First-principles data

r2SCAN+U gives KFe2F6 (space group Imm2) an energy of formation of -2.73 eV/atom. HSE06 gives InTa7O19 (space group P-6c2) a calculated band gap of 3.70 eV. Measurements on LuTaO4 (phase not stated) find a density of 9.75 g/cm³. r²SCAN gives M'-LuTaO4 (space group P2/c) a density of 9.73 g/cm³. HSE06 predicts that Rb2TaBr6Cl (space group Fd-3m) has a calculated least direct gap of 3.02 eV.